{"formula": "cleavage of the Si-N bond in Si(NHSiH3)2(NH2)-NH2 (Si3N4 cluster model) by aqueous HF in the presence of H3PO4", "case": "associative reaction path, 1 M etchant as a preformed complex, 3 added explicit waters", "xc": "LC-ωPBE-D3(BJ)/SMD//B3LYP-D4", "remark": "this method missed its lab check; ωB97M-V's Si-N barriers are far below those from measured etch rates", "Gibbs energy barrier at 25 °C (largest rise from the reactants or any minimum reached first) [kJ/mol]": 44.9, "log10 of the Eyring rate per bond in s⁻¹ (25 °C, 1 mol/L of preassociated etchant)": 4.9}
{"formula": "reaction MoO2(acac)2* → MoO2(acac)* + acac* on Mo(110) precovered with 9.1 O per nm²", "case": "1.75 nm² cell, acac: acetylacetonate", "xc": "rev-vdW-DF2", "remark": "this method missed its lab check on clean surfaces' barriers; the barrier may be too high, as the path starts above the reactants' lowest state; DFT didn't follow the whole path", "activation barrier from the adsorbed reactant [eV]": 1.17, "energy of the transition state relative to the gas-phase reactant [eV]": -3.94, "energy of the transition state less that on the clean surface, both relative to the gas [eV]": 2.02}
{"formula": "Ni2Al3", "sg": "P-3m1", "case": "interstitial F, having pushed one Ni off its site", "xc": "DFT-r2SCAN", "relaxation volume (180-site supercell) [Å³]": 6.8, "distance from the defect atom to the nearest Al atom [Å]": 1.78, "Bader charge of the F defect atom [e]": -1.03}
{"formula": "β-Ga2O3", "sg": "C2/m", "case": "Fe on Ga's site next to N on O's site, charge +1, spin 5/2, on the Ga site with 6 O at a mean 2.00 Å and the O site with 3 Ga at a mean 1.87 Å, about Cs symmetry, nucleus: O with 3 Ga at 1.87 to 2.09 Å and 1 Fe at 2.01 Å, 2.01 Å from the atom with the most spin", "xc": "PBEsol on HSE06 geometries", "isotropic ¹⁷O hyperfine coupling a [MHz]": -10.3, "axial ¹⁷O hyperfine coupling b (A∥ = a + 2b) [MHz]": -3.38, "quadrupole coupling eQVzz/h of ¹⁷O [MHz]": -2.55, "net spin on the atom (in its Voronoi cell) [electrons]": 0.128}
{"formula": "indium(III) phosphide", "case": "(P_In–Be_In) defect complex, charge +1, atom: Be with 4 P at 2.19 to 2.49 Å, part of the defect", "xc": "HSE06 ΔSCF on r2SCAN geometries", "remark": "such values missed their lab check, which had only other elements; one k-point can split like atoms by about 0.3 eV", "core-level Be 1s binding-energy shift (relative to Be on In's site at charge -1) [eV]": 0.76}
{"formula": "zirconium mononitride", "sg": "Fm-3m, cubic", "case": "Cr_i", "xc": "PBEsol on r2SCAN geometries", "remark": "not checked against measurements", "solution energy (against bulk Cr) [eV]": 7.41}
{"formula": "elementary step Ta(NH2)(HF)F4(ad) → Ta(NH2)F4(ad) + HF(ad) on ε-TaN(10-11) terminated by N atoms", "xc": "rev-vdW-DF2", "remark": "this method missed its lab check; freeing the products takes more than this barrier; no saddle was found on the path; a reactant or product has no intact minimum", "energy of the proposed path's top above the adsorbed reactant [eV]": 0.01}
{"formula": "amorphous Ga-Zn-O with Ga:Zn = 1:1", "case": "O atom (neighbours Ga at 1.83 Å (which has 4 O), Zn at 1.89 Å (4 O), Ga at 1.90 Å (5 O)), defect-free quenched configuration #4, spectral broadening 1 eV, measured ZnO peak used as the energy calibration standard", "xc": "r2SCAN with half a core hole", "remark": "not checked against measurements; a learned potential made the glass", "peak cross-section of the O K-edge absorption (1st of 5 peaks) [Mb]": 0.85, "peak cross-section of the O K-edge absorption (2nd of 5 peaks) [Mb]": 0.83, "peak cross-section of the O K-edge absorption (3rd of 5 peaks) [Mb]": 1.19, "peak cross-section of the O K-edge absorption (4th of 5 peaks) [Mb]": 0.88, "peak cross-section of the O K-edge absorption (5th of 5 peaks) [Mb]": 0.58}
{"formula": "cubic BAs", "sg": "F-43m", "case": "Mn on B's site, net spin 3 μB at charge +1 and 4 μB at charge 0", "xc": "DFT-r2SCAN", "remark": "may be a broken-symmetry spin state; this method missed its lab check", "transition level above valence band (+1/0) [eV]": 0.04, "transition level below conduction band (+1/0) [eV]": 1.34}
{"formula": "CoSi2", "sg": "Fm-3m", "case": "Os on Co's site, rich limits set by the pure elements or spontaneous vacancies, ignoring other compounds", "xc": "PBEsol on r2SCAN geometries", "remark": "not checked against measurements", "solution energy (Co-rich, Os from bulk Os) [eV]": 1.57, "solution energy (Si-rich, Os from bulk Os) [eV]": -0.17}
{"formula": "ordered Ga0.125Al0.875N", "sg": "Cm, monoclinic", "case": "Se_N, ordered alloy, site 4b, coordination 3 Al + 1 Ga, mean host bond length 1.90 Å, optimal growth conditions for incorporation on this site, μ(Se) = -1.11 eV and μ(N) = -1.03 eV with respect to the elements", "xc": "r2SCAN with HSE06 band edges", "remark": "not converged with the cell's size; not checked against measurements", "formation energy with Fermi level at valence band top (charge -1) [eV]": 11.32}
{"formula": "dissociation of SiIOCH3* into SiOCH3* and I* on the Si-terminated HfSi(210) surface (lattice parameters b < c < a)", "xc": "rev-vdW-DF2", "remark": "this method missed its lab check", "activation barrier from the adsorbed reactant [eV]": 0.10}
{"formula": "amorphous Ga-Zn-O with Ga:Zn = 1:5", "case": "O atom (of a hydroxyl; neighbours Zn at 2.03 Å (which has 4 O), Zn at 2.07 Å (5 O), Zn at 2.24 Å (4 O); H at 0.993 Å; 0.99 Å from the defect) at interstitial H (charge -1; as a hydroxyl; nearest metals Zn at 2.2 Å, Zn at 2.3 Å, Zn at 2.3 Å, Zn at 2.4 Å and Zn at 2.5 Å)", "xc": "LAK on r2SCAN geometries", "remark": "such values missed their lab check; a learned potential made the glass; it may ionize in a larger cell; metals trap two of the electrons, and in HSE06 such forms are almost never as stable as charge +1", "quadrupole coupling C_Q of ¹⁷O [MHz]": -5.40, "field-gradient asymmetry η": 0.40}
{"formula": "clean β-Si3N4(0001) surface", "case": "F atom (in C5HF6O2; bonded to C; one of 6 alike) of reacted hexafluoroacetylacetone (enol) (split into C5HF6O2 (on N and Si) and H (on N)), adsorbed at a surface density of 0.67 × 10¹⁴ per cm²", "xc": "PBEsol ΔSCF on r2SCAN+rVV10 geometries", "remark": "its lab check passed, but had no case like this; the surface is metastable, as it has a lower form; other products may be lower", "core-level F 1s binding energy (from the vacuum level of the adsorbate-free surface, calibrated to one measured line) [eV]": 693.07}
{"formula": "a-SiO2 terminated by OH at an areal density of 4.1 nm⁻²", "case": "band of the rock of CH3 bonded to N (mixed with the rock of CH3 bonded to C; rock of CH2 bonded to C and N; the higher in wavenumber of 2 such; one mode per cell) at the reacting site after the step (O)2Hf(NEtMe)2* + H2O → (O)2Hf(NEtMe)(OH)* + HNEtMe (earlier: Hf(NEtMe)4 binds at O-H and loses NEtMe as HNEtMe, then the grafted group loses NEtMe as HNEtMe to another O-H), 1.5 nm² surface cell", "xc": "rev-vdW-DF2", "remark": "such values missed their lab check in r2SCAN+rVV10; one small patch, and a learned potential made the glass; the product may have lower forms", "harmonic wavenumber [cm-1]": 1199}
{"formula": "amorphous oxide with a metal composition of In:Ga:Zn = 1:2:1", "case": "Ga atom (bonded to 5 O; 3.38 Å from the defect) at interstitial H (charge -1; as H on metal; nearest metals Zn at 1.7 Å, Ga at 1.9 Å, Zn at 2.4 Å, Ga at 2.5 Å and In at 3.4 Å)", "xc": "DFT-r2SCAN", "remark": "not checked against measurements; a learned potential made the glass; usually not the lowest form at this charge; without the cell's charged background, about 0.2 eV higher per unit of positive charge; with the core hole its sign may differ", "initial-state Ga 1s binding-energy shift (relative to its element's mean in the defect-free film) [eV]": -0.02, "initial-state Ga 1s binding-energy shift (relative to the same atom without the defect) [eV]": -0.07}
{"formula": "reaction Ti(NH3)CpCl3* → Ti(HCl)(NH2)CpCl2* on N/Ti-terminated TiN(100)", "xc": "r2SCAN+rVV10//rev-vdW-DF2", "remark": "this method puts whole depositions too far uphill", "reaction energy (each species adsorbed separately) [eV]": 1.39}
{"formula": "Ti2CN", "sg": "I41/amd, tetragonal", "case": "magnesium diffusion via vacancies, alloy with ordered site occupancy, diffusing atom at a Ti lattice site, forming a pair with a missing Ti atom", "xc": "RPBE on r2SCAN geometries", "remark": "not checked against measurements", "solute-vacancy binding energy (positive if they attract) [eV]": -0.06}
{"formula": "bilayer of a-Hf0.5Zr0.5O2 on top of a-SiO2", "case": "Si atom (bonded to 3 O at 1.53 to 1.55 Å; 2.0 Å from the defect's centre; 3.5 Å into the amorphous SiO2 from the interface) at an O vacancy (charge +2; 3.1 Å into the amorphous SiO2 from the interface) in a stack", "xc": "PBEsol ΔSCF on HSE06 geometries", "remark": "atoms' shifts narrowly missed their lab check; one small model of the interface; includes a wider rearrangement of the stack; a final state kept from drawing electrons into an empty level; the frozen core made Si's shifts 12% too large in test molecules", "core-level Si 2p binding-energy shift (relative to the same atom without the defect) [eV]": 1.82, "initial-state part of the Si 2p shift (relative to the same atom without the defect) [eV]": 1.91, "final-state (screening) part of the Si 2p shift (relative to the same atom without the defect) [eV]": -0.09}
{"formula": "amorphous oxide with a metal composition of In:Ga:Zn = 1:4:1", "case": "O atom (bonded to 3 Ga; 2.66 Å from the defect) at an O vacancy (charge 0; the missing O was bonded to 3 Ga; nearest metals Ga at 1.4 Å, Ga at 1.7 Å, Ga at 2.0 Å, Ga at 3.3 Å and Ga at 3.7 Å)", "xc": "HSE06 on r2SCAN geometries", "remark": "such values missed their lab check; a learned potential made the glass; includes a lasting rearrangement of the glass", "quadrupole coupling C_Q of ¹⁷O [MHz]": 6.53}
{"formula": "alpha-aluminium oxide", "sg": "R-3c, rhombohedral", "case": "(O_i–La_Al) defect complex, charge +1, spin 1/2, about C1 symmetry, nucleus: O with 3 Al at 1.84 to 1.95 Å and 1 La at 2.52 Å, 3.34 Å from the atom with the most spin", "xc": "DD-PBE0 on HSE06 geometries", "isotropic ¹⁷O hyperfine coupling a [MHz]": -13.6, "axial ¹⁷O hyperfine coupling b (A∥ = a + 2b) [MHz]": -7.63, "quadrupole coupling eQVzz/h of ¹⁷O [MHz]": 2.67, "net spin on the atom (in its Voronoi cell) [electrons]": 0.042}
{"formula": "aqueous H2O2 oxidation of Si–H in Si(OSiH3)(SiH3)2-H with HCl present, a native-oxide-on-silicon cluster model", "case": "stepwise oxidation by 1 molar preassociated etchant with 3 added explicit waters", "xc": "PBE0-D3(BJ)/SMD//B3LYP-D4", "remark": "this method missed its lab check; the change with temperature is unreliable", "log10 of the Eyring rate per bond in s⁻¹ (80 °C, 1 mol/L of preassociated etchant)": -4.3}
{"formula": "threefold-coordinated Ga atom with one dangling bond and three N neighbours, near the interface between SiO2 and the polar faces of GaN", "case": "0.7 Å into the GaN from interface 1, the Ga face, (0001), of GaN against SiO2, total charge 0, reaction: among the atoms of Ga• + H2S, a step that breaks Ga-O, Ga-O and S-H and forms Ga-H and Ga-S", "xc": "DFT-r2SCAN", "remark": "one path at one site in one model; not checked against measurements", "energy of the initial state relative to the neutral dangling bond alone and H2S in the gas [eV]": 0.61, "energy of the final state relative to the neutral dangling bond alone and H2S in the gas [eV]": -0.53}
{"formula": "clean GaAs(001) beta2(2x4)", "case": "neutral Sn atom on Ga's site, 2.55 nm² supercell", "xc": "RPBE//r2SCAN+rVV10", "remark": "r2SCAN+rVV10 missed its lab check; the reference has a trapped carrier, so it depends on that one's depth", "segregation energy from the sixth atomic layer to the second atomic layer (a fourfold site) (negative if favourable) [eV]": -0.43, "segregation energy from the sixth atomic layer to the second atomic layer (a threefold site) (negative if favourable) [eV]": -0.72, "segregation energy from the sixth atomic layer to the fourth atomic layer (negative if favourable) [eV]": -0.31}
{"formula": "titanium monosilicide", "sg": "Pnma, orthorhombic", "case": "Cr_Si", "xc": "RPBE on r2SCAN geometries", "remark": "not checked against measurements", "solution energy (against bulk Cr and bulk Si) [eV]": 2.31}
{"formula": "NF3 adsorbed on bare hexagonal La2O3(0001)", "case": "coverage 0.83 per nm², reacted: split into NO (with O from the surface, on La and O) and 3 × F (on La), 3 F-N bonds opened", "xc": "r2SCAN+rVV10", "remark": "not checked against measurements; other products may be lower", "reactive adsorption energy from the gas (negative if exothermic) [eV]": -6.75}
{"formula": "4H-SiC", "sg": "P63mc", "case": "Be on Si's site, 4H polytype, charge -1, spin 1/2, on the hexagonal site of Si, about Cs symmetry, nucleus: C with 3 Si at 1.85 to 1.86 Å, with the most spin", "xc": "PBEsol on HSE06 geometries", "isotropic ¹³C hyperfine coupling a [MHz]": 49.3, "axial ¹³C hyperfine coupling b (A∥ = a + 2b) [MHz]": 39.7, "net spin on the atom (in its Voronoi cell) [electrons]": 0.435}
{"formula": "M-phase (P21/c) ZrO2 (-111) film with 6 layers of metal ions and vacuum on both sides", "case": "Ga-doped at the slab center, 2 Ga on Zr sites and 1 oxygen vacancy per 44 Å², unpassivated", "xc": "r2SCAN on r2SCAN+rVV10 geometries", "remark": "not checked against measurements", "solution energy (taking up β-Ga2O3 and giving off monoclinic ZrO2) [eV per Ga]": 1.272, "magnitude of the change on doping in the vacuum-level step [eV]": 0.10}
{"formula": "Si vacancy with added 4 H near the interface of SiO2 on 4H-SiC(11-20)", "case": "2.3 Å from interface 1, 4H-SiC side", "xc": "DFT-r2SCAN", "remark": "one site in one model; the defect moves or rebonds away from this site; its rebonding leaves an atom further out short of a bond; not checked against measurements", "binding energy (positive if bound) relative to 4 free H atoms (Fermi level at the VBM of 4H-SiC) [eV]": 12.82, "binding energy (positive if bound) relative to 4 free H atoms (Fermi level at mid-gap of 4H-SiC) [eV]": 14.86}
{"formula": "M-phase (P21/c) Hf0.5Zr0.5O2 (001) film with 6 layers of metal ions and vacuum on both sides", "case": "Hf and Zr in alternate planes, 2×1 cell, bare, doped with 1 La for Hf and 1 F for O per 53 Å² cell, dopants in the middle layers", "xc": "r2SCAN+rVV10", "remark": "not checked against measurements", "shortest distance from La to F [Å]": 2.41, "mean change in the bond vectors far from the dopants [Å]": 0.08}
{"formula": "Mo-O bond breaking by Cl⁻(aq) in MoO3 modeled as a MoO2(OH)-OMoO2OH cluster", "case": "with 3 extra explicit water molecules and 1 M etchant, route where the new group first attaches to the metal", "xc": "PBE0-D3(BJ)/SMD//B3LYP-D4", "remark": "this method missed its lab check; the vibrations don't confirm a saddle; the metal has fewer neighbors than in many solids, so may react far more easily than its film; the metal may hold too few waters; ωB97M-V's barriers on metals are below measured ones; forms with a further bridge, which can be much lower, were left out", "Gibbs energy barrier at 25 °C (largest rise from the reactants or any minimum reached first) [kJ/mol]": 24.8, "log10 of the Eyring rate per bond in s⁻¹ (25 °C, 1 mol/L of etchant)": 8.4}
{"formula": "surface reaction SiH4(ads) + F(ads) → SiH3(ads) + HF(ads) on Ir(211) bearing 12.8 preadsorbed F per nm²", "case": "supercell area of 1.09 nm²", "xc": "harmonic transition-state theory on RPBE//rev-vdW-DF2", "remark": "the layer rearranges into a higher form than its reference, and a lower one may exist; an adsorbed state may be short-lived; a pose with a barely broken bond is lower; the products may have a lower form, or attract", "log10 of the backward rate constant in s⁻¹ (300 °C, per site at unit coverages)": -1.1}